Computed values

Au substituting for Zn (site 1 of 2) in InZnBr3 (space group P1) (1 in 6) was studied in HSE06, where its calculated widest gap near the Fermi level equals 3.038 eV and its calculated gap between filled and empty levels equals 0.000 eV.
Within PBEsol, FeB(100) surface (space group Cmcm) (7.1 Å film) is found to have a mean distance to the nearest neighbour of 1.934 Å, a distance between the film's outermost nuclei of 5.579 Å and a shortest distance between two atoms of 1.759 Å.
A neutral H interstitial in CdZn6O7 (space group C2) (28-atom cell, from the pure elements) was studied in vdW-DF-cx (remark: doubtful: it includes the strain energy of another functional's geometry), where its formation energy equals 0.8 eV.
S substituting for N (4-fold site) in LiCaMgSiN3 (space group C2/m) (1 in 12) was studied in r2SCAN+rVV10, where its net spin moment of the cell equals 1 μB and its largest spin moment on one atom equals 0.067 μB.
A (101) thin film of Ti3RuZn2 (about 9 Å thick ({310} on the underlying cubic axes), with Zr for the outermost Ti) was studied in PBEsol (remark: doubtful), where its largest spin moment on one atom equals 0.277 μB.
Within r2SCAN, neutral antisite Sb on the In sublattice (Sb_In) (site 2 of 3) in In5AlSb6 (space group P-4m2) (24-atom cell) is found to have a mean outward shift of the defect site's first shell of neighbours of 0.133 Å and a largest shift of a host atom of 0.142 Å.
A neutral vacant C site (Va_C) in HgZnC4N4Se4 (space group P1) (28-atom cell) was studied in HSE06, where its calculated widest gap near the Fermi level equals 1.940 eV, its calculated gap between filled and empty levels equals 1.940 eV, its net spin moment of the cell equals 2 μB and its largest spin moment on one atom equals 0.880 μB.
Within r2SCAN+D3(BJ), a neutral vacant I site (Va_I) in ZrIBr2 (space group Cmcm) (32-atom cell) (remark: doubtful: the cells may differ in a second way, such as a distortion that only some of them made, so their differences needn't come from the stated change) is found to have a density of states within about 0.4 eV of the Fermi level of 0.482 states/eV per atom.
Within r2SCAN, a neutral vacant Zr site (Va_Zr) (20-fold site) in Zr3Pd2Zn7 (space group C2/m) (36-atom cell) is found to have a mean outward shift of the defect site's first shell of neighbours of 0.014 Å and a largest shift of a host atom of 0.062 Å.
Within HSE06, a Nb-for-Ti substitution (Nb_Ti) (14-fold site) in Ti6Ga2C (space group P-62m) (1 in 18) is found to have a density of states within about 0.4 eV of the Fermi level of 0.450 states/eV per atom.
CuFeSb (space group R3m) was studied in r2SCAN, where its formation energy equals 0.1 eV/atom.
Hf2Co6B(111) surface (space group Fm-3m) (17.2 Å film) was studied in r2SCAN, where its calculated band gap equals 0.0 eV.
Within optB88-vdW, neutral antisite Cu on the Sn sublattice (Cu_Sn) in Ag2CuSn (space group P4/mmm) (32-atom cell, from the pure elements) (remark: doubtful: it includes the strain energy of another functional's geometry) is found to have a formation energy of -0.5 eV.
Within r2SCAN, Ag3AuIn8 (space group P422) is found to have a bulk modulus of 63 GPa.
Within GW (G₀W₀@r2SCAN), a nanosheet of ZrSnSe4 (space group Cmc21) (2 layers) is found to have a calculated smallest direct gap of 1.620 eV.
Neutral antisite Al on the Co sublattice (Al_Co) (site 1 of 2) in Co2NiAl (space group I-4m2) (32-atom cell, from the pure elements) was studied in HSE06 (remark: doubtful: it includes the strain energy of another functional's geometry), where its formation energy equals 0.0 eV.
Within r2SCAN+SOC, a neutral vacant As site (Va_As) (site 2 of 2) in TaNbAsP (space group Pc) (32-atom cell, from the pure elements) (remark: doubtful: it includes the strain energy of another functional's geometry) is found to have a formation energy of 4.0 eV.
The (11-20) surface of CsYSnCl6 (space group P312) (3.6 Å film) was studied in r2SCAN, where its electron affinity equals 3.2 eV.
A (100) film of Co3Pt4Ni2 (about 8 Å thick (on the ordered crystal's own axes), with Cu for the outermost Pt) was studied in HSE06, where its calculated band gap equals 0.0 eV.
Hf2TiNbN4 (space group I-4m2) was studied in PBEsol, where its volume equals 11 Å³/atom.
A F-for-O substitution (F_O) (site 1 of 3) in Ba5Co5O14 (space group P-3m1) (1 in 14) was studied in mBEEF, where its calculated gap between filled and empty levels equals 0.029 eV.
Ca8PtIn2 (space group C2/m) was studied in SevenNet-0 (machine-learned potential), where its volume equals 32 Å³/atom.
An Ag-for-Al substitution (Ag_Al) in MnAl (space group Pm-3m) (1 in 16) was studied in HSE06, where its density of states within about 0.4 eV of the Fermi level equals 0.322 states/eV per atom, its spin polarisation near the Fermi level equals -48.24 %, its net spin moment of the cell equals 60.26 μB and its largest spin moment on one atom equals 4.001 μB.
La2Hf2O5Se2(101) surface (space group I4/mmm) (4.0 Å film) was studied in r2SCAN+rVV10, where its electron affinity equals 2.3 eV.